{"compound": "trigonal Ge3Si5C5Sn3", "space_group": "P3m1, #156", "system": "+2% [1-100] uniaxial strain, lateral dimensions fixed", "method": "rev-vdW-DF2", "density of states within about 0.4 eV of the Fermi level [states/eV per atom]": 0.147, "energy relative to the unstrained cell [meV/atom]": 2.766, "uniaxial stress, positive in tension [GPa]": 3.117}
{"compound": "InGaPAs", "space_group": "P3m1", "system": "-3% uniaxial strain along [0001], other dimensions held", "method": "GLLB-SC", "calculated band gap [eV]": 0.7}
{"compound": "cubic Al4PAs3", "space_group": "P-43m, #215", "system": "+2% uniaxial strain parallel to [001]", "method": "PBEsol", "lowest optical phonon at the zone centre (negative if imaginary) [cm⁻¹]": 95.12}
{"compound": "Sn2ZrS3Se3", "system": "atomically thin sheet", "method": "LDA", "calculated band gap [eV]": 0.3}